DFT results

MgZnS2 [Pmn21], Al substituting for Zn, 1 in 16
functional: HSE
remark: doubtful
net magnetic moment of the simulation cell (spin only): 1 μ_B

TiMoAl6 [#123], Si_Al (next to 8 Al and 4 Ti), 1 out of 24
functional: GGA-PBEsol
substitutional energy: -0.18 eV

Mg4Zn2S4TeSe [#8]
functional: DD-RSH-CAM
calculated bandgap: 4.15 eV

WAl12 [#204], Pb_Al, 1 out of 24
functional: GGA-PBEsol
remark: doubtful
substitutional energy: 1.20 eV

SrCuO2 [Cmcm], Pd substituting for Cu, 1 in 8
functional: HSE
substitutional energy: 0.00 eV

YGaI4 [#12], atomically thin sheet, 3 monolayers
functional: r²SCAN
calculated lowest direct band-gap energy E_dir: 1.492 eV

GeSi5C6 [#8], Al_Si (site 4 of 5), Al doping level: 10%
functional: DFT-LDA
density of states within about 0.4 eV of the Fermi energy: 0.049 states/eV per atom

TiNbMo2 [#225], neutral Mo_Ti, pure-element reservoirs, 32-atom supercell
functional: GGA-PBEsol
defect formation enthalpy ΔH_f: -0.21 eV

Pt3B [#17], Ga_B, 1 out of 8
functional: vdW-DF2
remark: doubtful: it includes the strain energy of another functional's geometry
substitutional energy: 0.43 eV

NbMo2SiC4 [#156], As_C (next to 3 Nb and 1 Si), 1 out of 16
functional: GGA-PBEsol
density of states within about 0.4 eV of the Fermi energy: 0.487 states/eV per atom

strontium metaniobate [#12], N_O (site 1 of 3), 1 out of 18
functional: GGA-PBEsol
net magnetic moment of the simulation cell (spin only): 1 μ_B
highest spin magnetic moment among all atomic sites: 0.464 μ_B

SrLa4Se5(110) surface [#139], thickness t = 6.0 Å
functional: HSEsol
remark: doubtful: it includes the strain energy of another functional's geometry
E_surf: 0.54 J/m2

SrRuAgP [#129]
functional: r²SCAN
volume: 21.8 Å3/atom

Ca2CdI6 [P-31m], neutral Ca vacancy, 27-atom cell, from the pure elements
functional: r²SCAN+D3(BJ)
defect formation enthalpy ΔH_f: 7.17 eV

bismuth indate [#161], Ti_Bi, 1 out of 8
functional: r²SCAN
a: 5.788 Å
lattice parameter c: 14.52 Å
mean dopant–neighbour distance over the 6 closest atoms: 2.135 Å
change in average atomic volume: -3.120 %

Sr2Ca2Au [#12], neutral V_Au, pure-element reservoirs, 30-atom supercell
functional: GGA-PBEsol
defect formation enthalpy ΔH_f: 1.86 eV

Mg2Cd3ZnS6 [#156], Cu_Cd (site 1 of 3), 1 out of 12
functional: r²SCAN+rVV10
remark: doubtful: the moment doesn't fit the electron count, so bands are partly filled on this k-mesh
net magnetic moment of the simulation cell (spin only): 0.826 μ_B
highest spin magnetic moment among all atomic sites: 0.360 μ_B

PdAuIn2(110) surface [#225], thickness t = 9.4 Å
functional: HSE
vacuum work function: 4.39 eV

magnesium diboride, (10-11) thin film, thickness of about 11 Å, with substitution of the outermost Mg by Au
functional: GGA-PBEsol
calculated bandgap: 0.00 eV

ordered Hf2NiAs0.75P0.25 [#8]
functional: HSE
calculated bandgap: 0.00 eV

silver sesquioxide [#43], Mo_Ag, 1 out of 12
functional: LAK
calculated largest energy gap near the Fermi level: 0.450 eV
calculated electronic gap between occupied and empty levels: 0.000 eV

TiAu4Zn3 [#123]
functional: r²SCAN
a: 4.478 Å
lattice parameter c: 6.385 Å

NbCr [#221]
functional: DFT-LDA
density of states within about 0.4 eV of the Fermi energy: 1.018 states/eV per atom

Sc2InN3 [#47], neutral V_N (site 1 of 4), supercell of 24 atoms
functional: HSE
calculated largest energy gap near the Fermi level: 1.001 eV
calculated electronic gap between occupied and empty levels: 0.000 eV

Cu2ZnSiS3Se [Cm]
functional: r²SCAN
reciprocal of the direction-averaged inverse hole effective mass: 0.585 m_e

Na2AcYSe4 [#10], Cd_Na (site 1 of 2), 1 out of 8
functional: rSCAN
calculated largest energy gap near the Fermi level: 2.303 eV
calculated electronic gap between occupied and empty levels: 0.000 eV

GaSI [Pmn21], neutral S vacancy, 36-atom cell
functional: M06-SX
calculated electronic gap between occupied and empty levels: 0.962 eV

In2MnTeO8 [#65], Mg_In, 1 out of 4
functional: HISS
calculated largest energy gap near the Fermi level: 1.168 eV
calculated electronic gap between occupied and empty levels: 0.487 eV
net magnetic moment of the simulation cell (spin only): 5 μ_B
highest spin magnetic moment among all atomic sites: 2.776 μ_B

monoclinic yttrium sesquioxide [#12], H_O (site 5 of 5), 1 out of 18
functional: r²SCAN+D3(BJ)
remark: doubtful: it includes the strain energy of another functional's geometry
substitutional energy: 6.37 eV

Ti5CN4(001) surface [#139], thickness t = 10.6 Å
functional: DFT-LDA
remark: doubtful: it includes the strain energy of another functional's geometry
E_surf: 1.92 J/m2

BeP2 [C2/c], Rh substituting for P (site 1 of 5), 1 in 16
functional: HSE
calculated largest energy gap near the Fermi level: 1.403 eV
calculated electronic gap between occupied and empty levels: 1.403 eV

HfSn2S4Se2 [#12], atomically thin sheet, 2 monolayers
functional: rVV10
reciprocal of the direction-averaged inverse hole effective mass: 0.238 m_e